With HSE06 on r2SCAN geometries, we obtain for a Zn atom (bonded to 4 O; 3.27 Å from the defect) at interstitial H (charge +1; as a hydroxyl; nearest metals Zn at 2.5 Å, In at 2.6 Å, Ga at 2.9 Å, Zn at 2.9 Å and Zn at 3.1 Å) in melt-quenched amorphous InGaZnO4 (quench rate 3 K/ps) (remark: such values missed their lab check; a learned potential made the glass; includes a lasting rearrangement of the glass) an electric quadrupole interaction constant C_Q(⁶⁷Zn) of 21.6 MHz.